Simulation summary

According to ωB97M-V//ωB97X-D3(BJ), the gas-phase dissociation NbPhF4 → NbPhF3 + F (remark: not checked against measurements) has a bond strength (BDE, 0 K) of 5.32 eV.
According to HSE06-D3(BJ)//r2SCAN+rVV10, the reaction O-H* + AlMe3 → O-AlMe2* + CH4 (first ligand exchange) on low-cristobalite SiO2(101) carrying 2.4 TMS-capped sites (OSiMe3) and 2.4 OH per nm² (1.63 nm² cell) (remark: r2SCAN+rVV10 missed its lab check on barriers; includes a rearrangement after desorption) has an effective activation barrier E_eff (maximum height of any state above any preceding state, desorption included) of 0.52 eV.
According to B3LYP-D4/C-PCM, the second transition state in the aqueous oxidation of the Si-Ge bond of Si(GeH3)3-GeH3 (a cluster model of SiGe) by H2O2 with NH3 (3 further explicit waters, etchant at 1 mol/L, its parts already together, multistep oxidation; at this point: Ge-O forms, Si-Ge breaks and O-O breaks) has a Si–Ge distance to the leaving group of 2.507 Å and a magnitude of the imaginary vibrational frequency of 479 cm^-1.
According to r2SCAN+rVV10, the etch step (*N)2SiF2 + HF(g) + NH3(g) → (*N)SiF3 + *NH + NH3(g) (HF breaking the Si-N back bond, with NH3 as the proton's relay; once the site has reacted with 1 HF; the site also has a dative bond to *NH2) on β-Si3N4(0001) with surface group densities of 6.0 nm⁻² for OH and 6.0 nm⁻² for NH (1.50 nm² cell) (remark: a proton is already shared or passed in the adsorbed state; the saddle covers only a later part of the step; the surface is metastable, as it has a lower form) has a zero-point energy correction to the barrier relative to the adsorbed reactant of -0.02 eV.
At the r²SCAN level, the strontium–titanium complex (SrHf–TiHf) in m-HfO2 (charge -2) (remark: such values missed their lab check) shows an O 1s binding energy shift from the defect-free crystal in the initial-state approximation, for one atom 3.2 Å from the defect centre (lower value of 2 site types at this distance) of -1.06 eV, an O 1s BE shift vs. defect-free bulk in the initial-state approximation (single atom 3.2 Å from the defect centre, higher-valued of 2 environments at this distance) of -0.89 eV, a ΔEB(O 1s) w.r.t. perfect bulk (initial-state approx., 1 atom, 3.3 Å from defect center) of -1.10 eV, a ΔEB(O 1s) w.r.t. perfect bulk (initial-state approx., 1 atom, 3.5 Å from defect center) of -0.31 eV, an O 1s binding energy shift from the defect-free crystal in the initial-state approximation, for one atom 4.0 Å from the defect centre (lower value of 2 site types at this distance) of -0.77 eV and an O 1s BE shift vs. defect-free bulk in the initial-state approximation (single atom 4.0 Å from the defect centre, higher-valued of 2 environments at this distance) of -0.32 eV.
At the BEEF-vdW + harmonic transition-state theory on rescaled rev-vdW-DF2 geometries and vibrations level, inward diffusion of H at the Si/Ti-terminated Ti5Si3(0001) surface (the most weakly bound atom of an adsorbed layer of 10.4 H atoms/nm² (5 per cell), with the others left on the surface, from its most stable site up to 2.15 Å deep to that 2.15 to 4.3 Å deep, no tunneling) (remark: not checked against measurements) shows a base-10 logarithm of the rate constant in s⁻¹ at 200 °C of 8.9, a base-10 logarithm of the rate constant in s⁻¹ at 300 °C of 9.7 and a base-10 logarithm of the rate constant in s⁻¹ at 400 °C of 10.1.
According to ωB97M-V//ωB97X-D3(BJ), the gas-phase ion-pair formation e⁻ + P(NEt2)2(OH) → P(NEt2)(OH)⁻ + NEt2⁺ (rearranged) + e⁻ (remark: not checked against measurements) has a 0 K thermochemical threshold energy of 7.58 eV.
According to optB88-vdW//rev-vdW-DF2, Pt(CH2CHCH2)2(gas) + H2O2(gas) → Pt(solid) + 2 CH2CCH2(gas) + 2 H2O(gas) (remark: this method missed its lab check, putting depositions too far uphill) has a ΔE_elec of reaction of -1.67 eV, a reaction Gibbs energy at 200 °C with all gaseous species at partial pressures of 1 bar of -3.41 eV, a reaction Gibbs energy at 300 °C with all gaseous species at partial pressures of 1 bar of -3.74 eV and a reaction Gibbs energy at 400 °C with all gaseous species at partial pressures of 1 bar of -4.06 eV.
According to r2SCAN+rVV10 on rev-vdW-DF2 geometries, an ordered monolayer of the phosphonic acid C6H7O3P (R-PO(OH)2 → RPO3H* + ½ H2, R = phenyl) on clean tetragonal W2N(001) with the β-Mo2N structure (3.64 molecules per nm², 2 per cell) (remark: not checked against measurements; the uncoated surface has a lower, rebuilt form) has a grafting energy per molecule from the vapour onto the ungrafted surface (favourable when negative) of -4.17 eV.
At the HSE06 ΔSCF on r2SCAN geometries level, an In atom (neighbours O at 2.09, 2.21, 2.21, 2.23 and 2.37 Å; H at 1.88 Å; nearest metal Zn at 2.95 Å; 1.88 Å from the defect) at an O vacancy holding one H (charge -1; as H on metal; the missing O was bonded to 2 In, 1 Ga and 1 Zn; nearest metals In at 2.0 Å, In at 2.2 Å, Zn at 2.5 Å, Ga at 3.0 Å and Zn at 3.1 Å) in amorphous In-Ga-Zn oxide (In:Ga:Zn = 2:1:3) (remark: not checked against measurements; a learned potential made the glass; metals trap two of the electrons, and in HSE06 such forms are almost never as stable as charge +1; without the cell's charged background, about 0.2 eV higher per unit of positive charge) shows a ΔEB(In 3d) with respect to the pristine-film In average of 0.06 eV.
At the r2SCAN+rVV10//rev-vdW-DF2 level, AlH(CH3)2/NiAl(100) (Al-terminated) (remark: the same calculation in rev-vdW-DF2 missed its lab check on binding energies; some starts fell apart, so it may be short-lived) shows a harmonic free energy of adsorption at 10 Pa and 200 °C of -1.09 eV, a harmonic free energy of adsorption at 10 Pa and 300 °C of -0.81 eV and a harmonic free energy of adsorption at 10 Pa and 400 °C of -0.55 eV.
According to r2SCAN+rVV10, atomic nitrogen adsorbed on the clean (100) facet of Ni (coverage 1.04 per nm²) has a deformation energy of the surface of 0.13 eV, an interaction term of the adsorption energy, with adsorbate and surface in their deformed geometries of -6.12 eV, a nonlocal vdW term of the adsorption energy of -0.13 eV, a ΔE_ZPE on adsorption of 0.09 eV and a harmonic wavenumber of the highest-frequency adsorbate mode of 588 cm^-1.
According to PBEsol at r2SCAN's lattice, the hydrogen–hydrogen complex (H_{i}–H_{i}) in hexagonal La2O3 [P-3m1, #164] (charge 0, C2h symmetry, local vibrational mode: the 3rd highest of 4, mainly a rattling of the whole H2 molecule) has a ν_harm of 690 cm^-1.
At the r²SCAN level, C on S's site next to F on S's site in 2H-MoS2 [P63/mmc] (2H polytype, at the measured lattice, charge -1, Cs symmetry, local vibrational mode: the 4th highest of 4, in a phonon gap) (remark: its lab check passed, but had no case like this) shows a harmonic vibrational frequency shift on substituting ¹³C for the defect's ¹²C of -0.3 cm^-1.
According to ωB97M-V/SMD//B3LYP-D4 with no outer waters, the [MoO(C4H4O6)(OH)(H2O)2] species in an aqueous medium (distorted octahedral, doublet, ligand bound by 1 alcohol O and 1 carboxyl O, protonated at alcohol O and carboxyl O; ligand, in any protonation state: L-tartrate) has a spin population on Mo of 0.97.
According to r²SCAN, Mo segregated at the Σ3 (112)[1-10] symmetric tilt grain boundary in fcc Cu (substituting on the most compressed Cu site, one solute atom per 0.63 nm²) (remark: this method missed its lab check) has an E_seg vs. substitutional solute in bulk Cu (E_seg < 0: segregation favored) of 0.30 eV.
At the rev-vdW-DF2 level, the NiSi(010) surface step SiF3N(CH3)2(ad) → SiF2N(CH3)2(ad) + F(ad) (Ni/Si-terminated, cell edges b < a < c) (remark: this method missed its lab check) shows an ETS − EIS, with the adsorbed reactant as initial state of 0.34 eV and an apparent activation energy relative to the gas-phase reactant of -0.22 eV.
According to DLPNO-CCSD(T)/CBS//B3LYP-D4 plus ωB97M-V/SMD solvation, OH⁻-mediated Ge–Si bond scission in the SiGe model cluster GeH2(SiH3)-SiH3 in water (1 further explicit water, etchant at 1 mol/L, direct path with no adduct) (remark: this method missed its lab check; the change with temperature is unreliable; with so few waters the barrier may be far off; ωB97M-V's barriers for Ge and SiGe are far above those from measured etch rates) has a log10 of the reaction rate per bond in 1/s from the Eyring equation at 80 °C with 1 M etchant of -3.3.
According to r²SCAN, an O atom (bonded to 4 In; 2.82 Å from the defect) at interstitial H (charge -1; as a hydroxyl; nearest metals Zn at 2.6 Å, In at 2.6 Å, In at 2.7 Å, In at 2.8 Å and In at 2.8 Å) in amorphous indium zinc oxide with an atomic In:Zn ratio of 5:1 (remark: such values missed their lab check; a learned potential made the glass; it may ionize in a larger cell; metals trap two of the electrons, and in HSE06 such forms are almost never as stable as charge +1; includes a lasting rearrangement of the glass) has a ¹⁷O quadrupole coupling C_Q (eQV_zz/h) of 3.71 MHz and an asymmetry parameter of the nuclear quadrupole interaction of 0.63.
At the LAK on r2SCAN geometries level, a Zn atom (bonded to 4 O; to 3 O without the defect; 3.31 Å from the defect) at an O vacancy (charge +2; the missing O was bonded to 3 In; nearest metals In at 2.4 Å, In at 2.5 Å, In at 3.0 Å, Zn at 3.1 Å and In at 3.2 Å) in amorphous indium gallium zinc oxide with an atomic ratio of In:Ga:Zn = 3:1:1 (remark: such values missed their lab check; a learned potential made the glass) shows a ⁶⁷Zn quadrupolar coupling constant C_Q of 33.0 MHz.
According to rev-vdW-DF2 on r2SCAN+rVV10 geometries, one H2O molecule in a-GeO2 (at one cell's lowest site, centred 1.74 Å from the nearest atom of the undisturbed glass, closest contact H to O 1.75 Å) (remark: not checked against measurements; a learned potential made the glass) has an insertion energy (from the gas phase, negative when bound) of -0.60 eV.
According to r2SCAN + one-dimensional multiphonon theory with HSE06 coupling, a tantalum atom occupying a hafnium lattice site (TaHf) in ordered Hf0.5Zr0.5O2 [Pc, #7] (net spin 2 μB at charge -1 and 1 μB at charge -2) (remark: one charge is never the lowest (negative U); from an extrapolated curve; such values missed their lab check badly, and real capture can be far faster) has an electron capture cross-section σn at 300 K via direct multiphonon emission, defect charge q = -1 before capture of 1.3e-24 cm².
According to r²SCAN, one argon atom introduced into the amorphous TiN structure (in one cell, at the most stable site, with nearby atoms Ti 2.68, Ti 2.71, N 2.76, N 2.77, Ti 2.82, Ti 2.89, N 2.93, N 2.94, N 3.06, N 3.07, Ti 3.23, Ti 3.36, Ti 3.37 Å away, without zero-point energy) (remark: not checked against measurements; a site's energy may be too low, if the glass itself settled; a most stable site has a host atom moved to another place, and a lower one may have been missed; a learned potential made the glass) has a lowest solution energy per atom vs. Ar gas of 2.66 eV.
According to ωB97M-V//ωB97X-D3(BJ), the gas-phase protolysis Ni(EtCp)2 + HCOOH → Ni(EtCp)(HCOO) + EtCpH (EtCpH: 1-ethylcyclopentadiene) (remark: this method missed its lab check on activation energies) has an activation enthalpy at 298 K relative to the separated reactants on the triplet surface of 62.0 kJ mol⁻¹.